First-principles data

RPBE//r2SCAN+rVV10 run on Si0.5Ge0.5(100)-(2×1):H (one H per dimer atom), etch step (*Si)GeH3 + H(g) → *Si• + GeH4(g) (H• breaking the last Ge-Si back bond, from the Ge side; once the site has reacted with 2 H2), pre-reaction Ge–H 1.53/1.53/1.54 Å, Ge–Si 2.40 Å at the reacting Ge, 2.40 Å bond cleaved, 1.22 nm² in-plane cell (remark: not checked against measurements; one random arrangement of the alloy) finished: adsorption energy before reaction (negative if bound) = 0.07 eV
r2SCAN+rVV10 run on LaF3(0001), ligand transfer F* + B(NMe2)3 → NMe2* + BF(NMe2)2, which hands NMe2 to a top La atom (originally bonded to 9 F), 1.33 nm² cell (remark: not checked against measurements) finished: adsorption energy before reaction (negative if bound) = -0.84 eV
rev-vdW-DF2//r2SCAN+rVV10 run on H-covered Ge(110) with one adatom bound to each topmost Ge, etch step (*Ge)(*GeH)2Ge(CH3) + H2O(g) → (*Ge)(*GeH)Ge(CH3)(OH) + *GeH2 (H2O breaking the Ge-Ge chain bond), supercell cross-section 1.36 nm² (remark: not checked against measurements) finished: adsorption energy before reaction (negative if bound) = -0.18 eV, reaction energy (from the separated reactants to the product) = 1.45 eV, reaction energy (from the separated reactants to the product, at the best site found) = 1.28 eV
rev-vdW-DF2//r2SCAN+rVV10 run on hydroxylated α-cristobalite SiO2(101) (single silanols, 4.9 OH/nm²), reaction Zn-O-H* + GaMe3 → Zn-O-GaMe2* + CH4 (next cycle's ligand exchange; following O-H* + ZnMe2 → O-ZnMe* + CH4 and then O-ZnMe* + H2O → O-Zn(OH)* + CH4; the grafted Zn is bonded to one O and one OH of the surface), slab area 1.63 nm² per cell (remark: not checked against measurements) finished: adsorption energy before reaction (negative if bound) = -0.86 eV, reaction energy (from the separated reactants to the separated products) = -1.24 eV, reaction energy (from the separated reactants to the adsorbed products, before desorption) = -1.32 eV, desorption energy of the gaseous product = 0.08 eV
HSE06-D3(BJ)//r2SCAN+rVV10 run on β-Si3N4(0001) with 6.0 NH2 and 6.0 NH per nm², etch step (*N)2(*NH)SiBr + H2O(g) → (*N)2(*NH)Si(OH) + HBr(g) (H2O replacing Br), 1.50 nm² cell (remark: not checked against measurements) finished: adsorption energy before reaction (negative if bound) = -0.48 eV, reaction energy (from the separated reactants to the separated products) = 0.19 eV, reaction energy (from the separated reactants to the separated products, at the best site found) = -0.18 eV, reaction energy (from the separated reactants to the adsorbed products, before desorption) = -0.30 eV
ωB97M-V//r2SCAN+rVV10 run on otherwise clean (110)-oriented InP surface, reaction AsH2C(CH3)3(g) + Cl* → AsHC(CH3)3* + HCl(g) (exchange with a surface group; the molecule's H atom bonds to the surface group's Cl atom, and the rest of the molecule stays on the surface) at a surface In atom, next to an H-covered P atom, in-plane cell area 1.47 nm² (remark: not checked against measurements) finished: adsorption energy before reaction (negative if bound) = -1.10 eV, reaction energy (from the separated reactants to the separated products) = 0.71 eV
ωB97M-V//r2SCAN+rVV10 run on β-ZrF4 (100) surface, ligand transfer F* + Zn(CH3)2 → CH3* + ZnF(CH3), which hands CH3 to a top Zr atom (originally bonded to 6 F), 1.54 nm^2 surface supercell (remark: not checked against measurements) finished: adsorption energy before reaction (negative if bound) = -0.61 eV, reaction energy (from the separated reactants to the separated products) = 1.25 eV, reaction energy (from the separated reactants to the adsorbed products, before desorption) = -0.69 eV, desorption energy of the gaseous product = 1.93 eV
rev-vdW-DF2//r2SCAN+rVV10 run on rutile TiO2(110), clean surface, reaction InMe3 → InMe2* + Me* (dissociative adsorption), periodic surface cell, 1.15 nm² (remark: not checked against measurements; sensitive to the slab's thickness) finished: adsorption energy before reaction (negative if bound) = -0.79 eV, reaction energy (from the separated reactants to the product) = -1.02 eV, reaction energy (from the separated reactants to the product, at the best site found) = -1.31 eV
RPBE//r2SCAN+rVV10 run on unpassivated, adsorbate-free Ge(001) surface, 2×1, reaction GeH4(g) → GeH3* + H* (dissociative adsorption; GeH3 goes to the B atom and H to the Ge atom) at the two atoms of one dimer (bare Ge and bare B), periodic surface cell, 2.56 nm² (remark: not checked against measurements) finished: adsorption energy before reaction (negative if bound) = 0.14 eV, reaction energy (from the separated reactants to the product, at the best site found) = -1.27 eV
RPBE//r2SCAN+rVV10 run on a-HfO2 surface, F surface density 6.7 nm⁻², ligand transfer F* + Ga(CH3)3 → CH3* + GaF(CH3)2, which hands CH3 to a top Hf atom (originally bonded to 5 F and 1 O), 1.19 nm^2 surface supercell (remark: not checked against measurements; one patch of a glass that a learned potential made; the surface is metastable, as it has a lower form) finished: adsorption energy before reaction (negative if bound) = 0.28 eV, reaction energy (from the separated reactants to the separated products) = 0.98 eV, reaction energy (from the separated reactants to the adsorbed products, before desorption) = 0.67 eV, desorption energy of the gaseous product = 0.31 eV
HSE06-D3(BJ)//r2SCAN+rVV10 run on clean Si(001)-(2×1) with rebonded SB steps, reaction Ge2H6(g) → Ge2H5* + H* (dissociative adsorption) at the two atoms of the upper terrace's last dimer (bare Si and bare Si), periodic surface cell, 4.73 nm² (remark: not checked against measurements; the steps were kept buckled, though a level form with spins is lower in some methods) finished: adsorption energy before reaction (negative if bound) = -0.97 eV, reaction energy (from the separated reactants to the product) = -2.63 eV
r2SCAN+rVV10 run on pristine (111) facet of bixbyite-phase Y2O3, etch step CH2F2(g) → CH2F (on 1 O and 1 Y) + F (on 3 Y) (CH2F2 breaking its C-F bond), supercell cross-section 1.94 nm² (remark: not checked against measurements) finished: adsorption energy before reaction (negative if bound) = -0.90 eV, reaction energy (from the separated reactants to the product) = -3.39 eV
RPBE//r2SCAN+rVV10 run on unpassivated GaP(110) surface, etch step CH2F2(g) → CH2F (on 1 P) + F (on 1 Ga) (CH2F2 breaking its C-F bond), 1.25 nm^2 surface supercell (remark: not checked against measurements) finished: adsorption energy before reaction (negative if bound) = 0.10 eV, reaction energy (from the separated reactants to the product) = -0.68 eV
ωB97M-V//r2SCAN+rVV10 run on clean (111)A surface of GaAs with 2×2 reconstruction, reaction Ga(CH3)3(g) → Ga(CH3)2* + CH3* (dissociative adsorption; Ga(CH3)2 goes to the As atom and CH3 to the Ga atom) at two bonded surface atoms (bare Ga and bare As), periodic surface cell, 1.66 nm² (remark: not checked against measurements) finished: adsorption energy before reaction (negative if bound) = -0.72 eV, reaction energy (from the separated reactants to the product) = -1.19 eV
ωB97M-V//r2SCAN+rVV10 run on amorphous AlF3, ligand transfer F* + AlH(CH3)2 → H* + AlF(CH3)2, which hands H to a top Al atom (originally bonded to 5 F), 1.39 nm^2 surface supercell (remark: not checked against measurements; one site of one small amorphous model) finished: adsorption energy before reaction (negative if bound) = -1.90 eV, reaction energy (from the separated reactants to the separated products) = -0.18 eV, reaction energy (from the separated reactants to the adsorbed products, before desorption) = -1.44 eV, desorption energy of the gaseous product = 1.26 eV
ωB97M-V//r2SCAN+rVV10 run on otherwise clean (10-10)-oriented AlN surface, reaction H2(g) + C2H5* → H* + C2H6(g) (exchange with a surface group; the molecule's H atom bonds to the surface group's C atom, and the rest of the molecule stays on the surface) at a surface Al atom, next to an H-covered N atom, in-plane cell area 1.23 nm² (remark: not checked against measurements) finished: adsorption energy before reaction (negative if bound) = -0.28 eV, reaction energy (from the separated reactants to the separated products) = -0.08 eV, reaction energy (from the separated reactants to the adsorbed products, before desorption) = -0.60 eV, desorption energy of the gaseous product = 0.52 eV